Simulation summary

| Crystal | Symmetry | Method | Remark | Result |
|---|---|---|---|---|
| BaIn6Sn2 | P4/mmm | PET-OMAD-S (machine-learned potential) | doubtful: it relaxed to a cell whose proportions differ from the given one's by over 8% | shear modulus (Hill average) 5.91 GPa; Young's modulus (Hill average) 16.84 GPa; elastic constant C11 42.54 GPa; elastic constant C12 30.57 GPa; elastic constant C13 37.18 GPa; elastic constant C33 47.00 GPa |
| ZnCu2Al2S6 | P1 | PET-OMat-S (machine-learned potential) | - | shear modulus (Hill average) 19.33 GPa; Young's modulus (Hill average) 50.54 GPa; Poisson's ratio (Hill average) 0.307; longitudinal speed of sound in a polycrystal 4.606 km/s; transverse speed of sound in a polycrystal 2.429 km/s; elastic Debye temperature 296.8 K |
| MnSTe | F-43m | PET-OMat-S (machine-learned potential) | - | shear modulus (Hill average) 31.20 GPa; Young's modulus (Hill average) 78.30 GPa; elastic constant C11 89.24 GPa; elastic constant C12 35.24 GPa; elastic constant C44 34.35 GPa; Poisson's ratio (Hill average) 0.255 |
| LaRuOsSi2 | I-4m2 | PET-OMat-S (machine-learned potential) | - | shear modulus (Hill average) 74.15 GPa; Young's modulus (Hill average) 185.8 GPa; elastic constant C11 247.4 GPa; elastic constant C12 101.4 GPa; elastic constant C13 76.92 GPa; elastic constant C33 158.1 GPa |
| RuIn2 | P4/mmm | MACE-MPA-0 (machine-learned potential) | - | shear modulus (Hill average) 51.63 GPa; Young's modulus (Hill average) 130.4 GPa; Poisson's ratio (Hill average) 0.262; longitudinal speed of sound in a polycrystal 4.352 km/s; transverse speed of sound in a polycrystal 2.470 km/s; elastic Debye temperature 293.4 K |
| Mg4HfGeO8 | C2/m | SevenNet-l3i5 (machine-learned potential) | - | shear modulus (Hill average) 66.33 GPa; Young's modulus (Hill average) 171.1 GPa; Poisson's ratio (Hill average) 0.290; longitudinal speed of sound in a polycrystal 6.723 km/s; transverse speed of sound in a polycrystal 3.657 km/s; elastic Debye temperature 539.8 K |
| VAg2 | Cmcm | MACE-MPA-0 (machine-learned potential) | - | shear modulus (Hill average) 34.15 GPa; Young's modulus (Hill average) 90.37 GPa; highest zone-centre vibration of the computed cell 172.7 cm⁻¹; Poisson's ratio (Hill average) 0.323; longitudinal speed of sound in a polycrystal 3.876 km/s; transverse speed of sound in a polycrystal 1.981 km/s |
| InAl2Ga2N3As2 | Cm | SevenNet-l3i5 (machine-learned potential) | - | shear modulus (Hill average) 38.03 GPa; Young's modulus (Hill average) 99.73 GPa; Poisson's ratio (Hill average) 0.311; Vickers hardness (empirical estimate) 5.742 GPa; longitudinal speed of sound in a polycrystal 5.217 km/s; transverse speed of sound in a polycrystal 2.731 km/s |